First-principles data

formula & symmetry & case & experiment & method & remark & result \\
\hline
SbOCl & P4/nmm & - & - & rev-vdW-DF2 & - & E_onset (α = 10 μm⁻¹) 3.304 eV; optical reflectivity at a wavelength of 589 nm 24.11 %; refractive index at 589 nm 2.930; imaginary part of the refractive index at 589 nm 0.000; refractive index at 193 nm 1.509; imaginary part of the refractive index at 193 nm 2.218 \\
Na4Y2ScInS8 & C2/m & +3% biaxial strain in the (100) plane, other dimensions held & - & HSE06 & - & calculated minimum direct band gap 2.117 eV; median of the energy distribution of optical transitions 6.653 eV \\
tetragonal HfV2WO10 (hafnium vanadium tungsten oxide) & No. 75 & - & - & HSE06 & - & calculated minimum direct band gap 2.562 eV; median of the energy distribution of optical transitions 7.492 eV \\
trigonal SnPb3STe3 & No. 156 & - & - & PBEsol & - & direction-averaged hole mass m_h (harmonic mean) 0.161 m₀ \\
tetragonal Co-Ga compound Co4Ga & No. 87 & - & - & MACE-MPA-0 (machine-learned potential) & without LO-TO splitting & maximum zone-center phonon frequency (no LO-TO splitting) 210 cm-1 \\
trigonal Zn-Pr-Bi compound Zn3PrBi2 & No. 164 & (0001) biaxial strain, ε = +2.4% & - & r2SCAN & - & electronic DOS in a window of about ±0.2 eV centered on the Fermi energy 0.875 states/eV per atom; near-E_F spin polarization 68.44 %; maximum local spin moment 2.127 μ_B \\
zincblende MgSe & - & (001) biaxial strain, ε = +1.5% & unstrained MgSe (phase not stated): refractive index = 2.44 (at 589 nm) & DSH & - & E_onset (α = 10 μm⁻¹) 5.311 eV; optical reflectivity at a wavelength of 589 nm 11.76 %; refractive index at 589 nm 2.044; imaginary part of the refractive index at 589 nm 0.000; refractive index at 193 nm 3.312; imaginary part of the refractive index at 193 nm 0.861 \\
tetragonal ordered BaZn3.5Cd0.5 & No. 115 & [110] axis strained uniaxially by -1% & - & PBEsol & - & electronic DOS in a window of about ±0.2 eV centered on the Fermi energy 0.714 states/eV per atom; strain energy 0.110 meV per atom; tension-positive uniaxial stress -0.160 GPa \\
AgAlGeO4 & I-4 & - & - & HLE17 & doubtful & direction-averaged hole mass m_h (harmonic mean) 4.368 m₀ \\
NbSn2S2Se4 & C2/m & - & - & r²SCAN+rVV10 & - & calculated density 5.375 g/cc; mean nearest-neighbor separation 2.587 Å; a 13.82 Å; lattice constant b 3.646 Å; c 8.951 Å; conventional unit-cell parameter β 103.3 ° \\
tetragonal Mg-Pt-Ga compound MgPt6Ga & No. 123 & - & - & r2SCAN & - & mean atomic volume 15.1 Å^3/atom \\
tetragonal AgCd2AlTe4 (silver cadmium aluminum telluride) & No. 121 & - & - & PET-MAD-S 1.6+D3(BJ) (machine-learned potential) & - & formation energy from the elements -0.48 eV/atom \\
hexagonal ordered TiTe0.5Se0.5 & No. 187 & - & - & SevenNet-l3i5 (machine-learned potential) & - & second-order elastic constant C44 73.11 GPa; ν_H 0.272; speed of sound (longitudinal, polycrystalline) 5.037 km/s; polycrystalline transverse sound velocity 2.821 km/s; Debye temperature Θ_D from the average sound velocity 348.6 K \\
rhombohedral PbCrF6 (lead chromium fluoride) & No. 166 & - & - & mBEEF & - & electronic DOS in a window of about ±0.2 eV centered on the Fermi energy 0.705 states/eV per atom; near-E_F spin polarization 100 %; maximum local spin moment 2.082 μ_B \\
tetragonal Na2GaBO4 & No. 82 & - & - & r2SCAN & - & direction-averaged hole mass m_h (harmonic mean) 2.719 m₀ \\
51R-SiC & - & [0001] axis strained uniaxially by +2.4% & unstrained SiC (α, P63mc): electron mass = 0.6 m_e (averaged effective mass) & GFN1-xTB (tight binding) & - & m_e* 0.60 m₀ \\